Calculated properties

Within r²SCAN, La2Fe3Sn5 (C2/m) is found to have an electrons per atom (filled shells, La 5d) of 2.3, a band centre from the Fermi level (filled shells, La 5d) of -2.42 eV, an electrons per atom (filled shells, La 4f) of 0.2, a band centre from the Fermi level (filled shells, La 4f) of -1.46 eV, an electrons per atom (filled shells, Fe 3d) of 6.8 and a band centre from the Fermi level (filled shells, Fe 3d) of -2.51 eV.
Ga5Eu3 (Cmcm) was studied in r²SCAN, where its electrons per atom (filled shells, Ga 4p) equals 2.0 and its band centre from the Fermi level (filled shells, Ga 4p) equals -2.48 eV.
ScZrAsP (P4/mmm) was studied in r²SCAN, where its electrons per atom (filled shells, Sc 3d) equals 1.9, its band centre from the Fermi level (filled shells, Sc 3d) equals -3.19 eV, its electrons per atom (filled shells, Zr 4d) equals 3.0, its electrons per atom (filled shells, As 4s) equals 1.5, its band centre from the Fermi level (filled shells, As 4s) equals -11.62 eV and its electrons per atom (filled shells, As 4p) equals 4.0.
Within r²SCAN, Co2Ni8Ge (C2/m) is found to have an electrons per atom (filled shells, Co 3d) of 7.7, a band centre from the Fermi level (filled shells, Co 3d) of -3.02 eV, an electrons per atom (filled shells, Ni 3d) of 8.8, a band centre from the Fermi level (filled shells, Ni 3d) of -2.29 eV, an electrons per atom (filled shells, Ge 4s) of 1.5 and a band centre from the Fermi level (filled shells, Ge 4s) of -10.11 eV.
Within r²SCAN, Cu2BaGe2 (P4/nmm) is found to have an electrons per atom (filled shells, Ge 4p) of 3.4 and a band centre from the Fermi level (filled shells, Ge 4p) of -2.50 eV.
CeRb2I4Br2 (C2/m) was studied in r2SCAN+rVV10, where its electrons per atom (filled shells, Rb 4p) equals 6.0, its band centre from the valence band top (filled shells, Rb 4p) equals -10.01 eV, its electrons per atom (filled shells, Ce 5d) equals 2.1, its electrons per atom (filled shells, Ce 4f) equals 1.0, its band centre from the valence band top (filled shells, Ce 4f) equals -0.77 eV and its electrons per atom (filled shells, I 5p) equals 5.4.
Within r²SCAN, Al2Ni4HfLa (P-6m2) is found to have an electrons per atom (filled shells, La 5d) of 2.3, a band centre from the Fermi level (filled shells, La 5d) of -2.26 eV, an electrons per atom (filled shells, La 4f) of 0.2, a band centre from the Fermi level (filled shells, La 4f) of -1.64 eV, an electrons per atom (filled shells, Hf 5d) of 3.1 and a band centre from the Fermi level (filled shells, Hf 5d) of -2.89 eV.
Within r²SCAN, Ti6Al2C (Fm-3m) is found to have an electrons per atom (filled shells, Ti 3d) of 2.9, a band centre from the Fermi level (filled shells, Ti 3d) of -1.67 eV, an electrons per atom (filled shells, Al 3p) of 2.7, a band centre from the Fermi level (filled shells, Al 3p) of -2.37 eV, an electrons per atom (filled shells, C 2p) of 3.4 and a band centre from the Fermi level (filled shells, C 2p) of -3.76 eV.
Au2Pd9Fe (P4/mmm) was studied in r²SCAN, where its electrons per atom (filled shells, Fe 3d) equals 6.3, its band centre from the Fermi level (filled shells, Fe 3d) equals -4.08 eV, its electrons per atom (filled shells, Pd 4d) equals 9.3, its band centre from the Fermi level (filled shells, Pd 4d) equals -2.51 eV, its electrons per atom (filled shells, Au 5d) equals 9.7 and its band centre from the Fermi level (filled shells, Au 5d) equals -4.08 eV.
ZrU2Li6N6 (P-31m) was studied in r²SCAN, where its electrons per atom (filled shells, U 6d) equals 1.9, its band centre from the Fermi level (filled shells, U 6d) equals -4.74 eV, its electrons per atom (filled shells, U 5f) equals 2.8, its band centre from the Fermi level (filled shells, U 5f) equals -1.73 eV, its electrons per atom (filled shells, Zr 4d) equals 2.2 and its band centre from the Fermi level (filled shells, Zr 4d) equals -4.45 eV.
Within r²SCAN, Ca6N3HCl2 (P-3m1) is found to have an electrons per atom (filled shells, N 2p) of 4.9, a band centre from the valence band top (filled shells, N 2p) of -0.41 eV, an electrons per atom (filled shells, H 1s) of 1.6, a band centre from the valence band top (filled shells, H 1s) of -3.05 eV, an electrons per atom (filled shells, Cl 3p) of 5.8 and a band centre from the valence band top (filled shells, Cl 3p) of -4.72 eV.
TiMnP (P-62m) was studied in r²SCAN, where its electrons per atom (filled shells, Ti 3d) equals 3.1, its band centre from the Fermi level (filled shells, Ti 3d) equals -2.29 eV, its electrons per atom (filled shells, Mn 3d) equals 5.9, its band centre from the Fermi level (filled shells, Mn 3d) equals -2.29 eV, its electrons per atom (filled shells, P 3p) equals 3.9 and its band centre from the Fermi level (filled shells, P 3p) equals -4.93 eV.
Within r2SCAN+rVV10, SnInSb2 (R-3m) is found to have an electrons per atom (filled shells, In 5s) of 1.3, a band centre from the Fermi level (filled shells, In 5s) of -5.17 eV, an electrons per atom (filled shells, In 5p) of 1.8, an electrons per atom (filled shells, Sn 5s) of 1.6, a band centre from the Fermi level (filled shells, Sn 5s) of -6.88 eV and an electrons per atom (filled shells, Sn 5p) of 2.3.
Within r2SCAN+rVV10, Cu2PbCs2Cl6 (C2/m) is found to have an electrons per atom (filled shells, Cs 5p) of 6.0, a band centre from the valence band top (filled shells, Cs 5p) of -8.14 eV, an electrons per atom (filled shells, Pb 6s) of 2.0, a band centre from the valence band top (filled shells, Pb 6s) of -7.29 eV, an electrons per atom (filled shells, Pb 6p) of 1.3 and an electrons per atom (filled shells, Cu 3d) of 9.8.
Within r²SCAN, In3IrRh2Mg3 (P-62m) is found to have an electrons per atom (filled shells, In 5p) of 2.5 and a band centre from the Fermi level (filled shells, In 5p) of -3.34 eV.
Within r²SCAN, Ir5Co (Amm2) is found to have an electrons per atom (filled shells, Co 3d) of 7.6, a band centre from the Fermi level (filled shells, Co 3d) of -2.95 eV, an electrons per atom (filled shells, Ir 5d) of 7.9 and a band centre from the Fermi level (filled shells, Ir 5d) of -4.04 eV.